First-principles data

| formula | system | method | remark | Huang–Rhys factor for lattice relaxation after the charge-state change +2 → +1, evaluated in charge state +1 |
|---|---|---|---|---|
| α-quartz SiO$_2$ | complex of C replacing O and Li at an interstitial site, net spin 1 μB at charge +2 and 2 μB at charge +1, in a metastable form at charge +1 | DFT-r2SCAN | one charge is never the lowest (negative U); the pair isn't bound at some charges; one vibration describes it poorly; from an extrapolated curve; such values missed their lab check | 140 |